DFT results

formula  theory  result
lone Mg adatom at a step of Ni(100) whose edge runs along a close-packed row  RPBE  nearest-neighbour distance to Ni at the foot of the step 2.61 angstrom; qB at the foot of the step 1.29 e; magnitude of the Hirshfeld-partitioned spin moment at the step foot 0.07 Bohr magnetons
single W adatom on clean NiAl(110)  r²SCAN+rVV10  nearest Ni neighbor distance in the transition-state geometry of the most favorable hop 2.20 angstrom; height above the topmost atom of the clean surface at the saddle point of the lowest-barrier hop 1.65 angstrom; q_Bader at the saddle point of the easiest hop -0.71 e; Hirshfeld spin moment (absolute value) of the diffusing adatom at the top of the lowest hopping barrier 1.48 Bohr magnetons